{"formula": "rhombohedral Al2Cs2O3S", "sg": "R-3m, #166", "case": "ε_biax = +0.75% in the (0001) plane", "xc": "PBE", "harmonic mean of the directional hole effective masses [m_e]": 1.849, "energy relative to the unstrained structure [meV per atom]": 1.309, "avg. in-plane stress (+ = tension) [GPa]": 1.443}
{"formula": "tetragonal O10Sn3Ti2", "sg": "P-42_1m, #113", "xc": "r²SCAN", "harmonic mean of the directional hole effective masses [m_e]": 2.301, "E − E(Cmm2 ordering) [meV per atom]": -8.664}
{"formula": "SnSeS", "sg": "P1", "case": "+1% biaxial strain in the (001) plane", "xc": "r2SCAN+D3(BJ)", "harmonic mean of the directional hole effective masses [m_e]": 0.635}
{"formula": "PbSi3C4", "sg": "Pmm2", "xc": "PBE+D3(BJ)", "harmonic mean of the directional hole effective masses [m_e]": 0.642}